Computed values

Task: estimate the LDA (VWN) result for A15 IrNb3.
Answer: density of states within about 0.4 eV of the Fermi energy 0.792 states/eV per atom

Task: estimate the rVV10 result for monoclinic P2S6Se10Sn6Ti3 (Cm) (middle pair).
Answer: density of states within about 0.4 eV of the Fermi energy 0.447 states/eV per atom and pair binding energy (negative = bound) -0.172 eV

Task: estimate the PBEsol result for the Sb_Se defect (2-fold site) in orthorhombic Ag2Se4Te (Pbam) (1 in 16).
Answer: density of states within about 0.4 eV of the Fermi energy 0.409 states/eV per atom

Task: estimate the r2SCAN result for the Ba_Sr defect in orthorhombic AgCu3Sb4Sr2 (C222) (1 in 6).
Answer: density of states within about 0.4 eV of the Fermi energy 0.299 states/eV per atom

Q: What does SOGGA11 give for a neutral Pt vacancy (site 1 of 5) in Pt5Ag7 (Pm) (36-atom cell)?
A: The density of states within about 0.4 eV of the Fermi energy is 0.484 states/eV per atom.

Q: What does r2SCAN+D3(BJ)-ATM give for monoclinic Al4C7PTi12 (Pm) (close pair)?
A: The density of states within about 0.4 eV of the Fermi energy is 0.338 states/eV per atom and the pair binding energy (negative = bound) is -0.316 eV.

Task: estimate the HSE06 result for the Mn_Ge defect in orthorhombic copper germanium sulfide (Imm2) (1 in 5).
Answer: density of states within about 0.4 eV of the Fermi energy 0.176 states/eV per atom, spin polarisation near the Fermi level 47.12 %, net spin magnetization integrated over the cell 3.234 μB and largest on-site spin moment 4.168 μB

Q: What does TPSS give for Rh substituting for Ge in hexagonal Mn3Ge (P63/mmc) (1 in 6)?
A: The density of states within about 0.4 eV of the Fermi energy is 1.017 states/eV per atom, the spin polarisation near the Fermi level is -24.91 %, the net spin magnetization integrated over the cell is 59.95 μB and the largest on-site spin moment is 3.320 μB.

Q: What does r2SCAN give for Ca2RuZn3 (R-3m)?
A: The density of states within about 0.4 eV of the Fermi energy is 0.475 states/eV per atom.

Task: estimate the r2SCAN result for La3Pt4Ge4 (Immm).
Answer: density of states within about 0.4 eV of the Fermi energy 0.604 states/eV per atom

Task: estimate the HSE06 result for Hf2Nb2C3 (P-1).
Answer: density of states within about 0.4 eV of the Fermi energy 0.254 states/eV per atom

Q: What does HISS give for orthorhombic Cd3Sc6SiZn2 (Amm2)?
A: The density of states within about 0.4 eV of the Fermi energy is 0.465 states/eV per atom and the energy relative to the composition-weighted average of Sc6Zn5Si and Sc6Cd5Si in their Cmmm forms is 18.84 meV/atom.

Q: What does PBEsol give for the Ni_B (q = 0) defect in tetragonal B2HfNi2 (I4/mmm) (25-atom cell)?
A: The density of states within about 0.4 eV of the Fermi energy is 0.577 states/eV per atom.

Task: estimate the PBEsol result for the C_B (q = 0) defect in tetragonal BCRhY (P4/nmm) (32-atom cell).
Answer: density of states within about 0.4 eV of the Fermi energy 0.415 states/eV per atom

Q: What does r2SCAN give for the Ga_Sn defect in trigonal Ba3LaO9Sn2 (P-3m1) (1 in 4)?
A: The density of states within about 0.4 eV of the Fermi energy is 0.732 states/eV per atom.

Task: estimate the HISS result for tetragonal CMgScY2 (P4/mmm).
Answer: density of states within about 0.4 eV of the Fermi energy 0.577 states/eV per atom

Task: estimate the r2SCAN result for Fe substituting for Al in YIrAl4Si2 (P4/mmm) (1 in 16).
Answer: density of states within about 0.4 eV of the Fermi energy 0.263 states/eV per atom, spin polarisation near the Fermi level -1.41 %, net spin magnetization integrated over the cell 2.386 μB and largest on-site spin moment 2.648 μB

Q: What does vdW-DF give for orthorhombic Al2Au4BaSn2Sr (Imma) (remark: doubtful)?
A: The density of states within about 0.4 eV of the Fermi energy is 0.433 states/eV per atom.

Q: What does PBEsol give for Pb substituting for In (site 2 of 2) in In3BiTe4 (Pmmn) (1 in 12)?
A: The density of states within about 0.4 eV of the Fermi energy is 0.451 states/eV per atom.

Task: estimate the r2SCAN result for FeCoNi4 (Pmm2).
Answer: density of states within about 0.4 eV of the Fermi energy 0.816 states/eV per atom, spin polarisation near the Fermi level -66.43 % and largest on-site spin moment 3.023 μB

Task: estimate the LDA result for tetragonal BiGaIn6 (P4/mmm).
Answer: density of states within about 0.4 eV of the Fermi energy 0.457 states/eV per atom

Task: estimate the PBEsol result for orthorhombic Ba3O8SrV2 (Amm2).
Answer: density of states within about 0.4 eV of the Fermi energy 0.337 states/eV per atom, spin polarisation near the Fermi level 69.57 %, largest on-site spin moment 0.731 μB and energy relative to the composition-weighted average of Sr2VO4 and Ba2VO4 in their I4/mmm forms 9.970 meV/atom

Q: What does AM05 give for Hf substituting for Ca in Ca2RhPt3Si4 (C222) (1 in 6)?
A: The density of states within about 0.4 eV of the Fermi energy is 0.405 states/eV per atom.

Task: estimate the MS-PBEl result for A15 AuV3.
Answer: density of states within about 0.4 eV of the Fermi energy 1.328 states/eV per atom

Q: What does r2SCAN give for the As_Te defect (next to 3 Hf) in a sheet of Hf2Se2Te4Ti (1 in 12)?
A: The density of states within about 0.4 eV of the Fermi energy is 0.188 states/eV per atom.

Task: estimate the r2SCAN result for a neutral Ag vacancy (site 2 of 2) in Sc5Ag4In (P4/mmm) (40-atom cell).
Answer: density of states within about 0.4 eV of the Fermi energy 0.855 states/eV per atom

Task: estimate the PBEsol result for the Sr_Sc (q = 0) defect in monoclinic O6ScSr2Zr (P21/c) (40-atom cell).
Answer: density of states within about 0.4 eV of the Fermi energy 0.856 states/eV per atom

Q: What does PBEsol give for cubic In2Ir (Fm-3m)?
A: The density of states within about 0.4 eV of the Fermi energy is 0.477 states/eV per atom, the modulus of rigidity (Hill average) is 34.84 GPa, the Hill-averaged Young's modulus is 95.33 GPa, the elastic modulus C11 is 165.3 GPa, the elastic modulus C12 is 98.28 GPa and the elastic modulus C44 is 35.76 GPa.

Q: What does PBEsol give for the v_Ru (q = 0) defect in tetragonal CeP2Ru2 (I4/mmm) (25-atom cell) (remark: doubtful)?
A: The density of states within about 0.4 eV of the Fermi energy is 1.460 states/eV per atom.

Q: What does PBEsol give for tetragonal Ga3Pt4SbSr2 (P-4m2)?
A: The density of states within about 0.4 eV of the Fermi energy is 0.425 states/eV per atom.

Q: What does r2SCAN+rVV10+SOC give for a neutral Pd-on-La antisite (18-fold site) in LaPdNi3B (P6/mmm) (36-atom cell)?
A: The density of states within about 0.4 eV of the Fermi energy is 0.404 states/eV per atom.

Task: estimate the LDA result for Fe5Ni6Si (C2/m).
Answer: density of states within about 0.4 eV of the Fermi energy 0.791 states/eV per atom, spin polarisation near the Fermi level -40.76 % and largest on-site spin moment 2.592 μB